Formula & Space group & Functional & Atomic volume [Å³/atom] \\
\hline
Cs2RhClBr5 & I4mm & HSE12s & 35 \\